Simulation summary

Mn4Ni [I4/m] by r²SCAN -> shear modulus 48 GPa, Young's modulus 123 GPa
Co2Rh [Pnma, No. 62] by GGA-PBEsol -> shear modulus 102 GPa, Young's modulus 269 GPa
AsCd3Cr8InS12Se3 [Pm, No. 6] by r²SCAN -> shear modulus 33 GPa, Young's modulus 89 GPa
Mo3O12Rh [P1, No. 1] by r²SCAN+U -> shear modulus 41 GPa, Young's modulus 88 GPa
B4ClIO8Pr2 [P-1, No. 2] by r²SCAN+rVV10 -> shear modulus 37 GPa, Young's modulus 97 GPa
Ba2Fe7GaMn2O16 [Pc, No. 7] by r²SCAN+U -> shear modulus 51 GPa, Young's modulus 135 GPa
MnFe2Ge2 [Pmma] by r²SCAN -> shear modulus 71 GPa, Young's modulus 175 GPa
Ga2NiRh4V [P4/mmm, No. 123] by GGA-PBEsol -> shear modulus 80 GPa, Young's modulus 215 GPa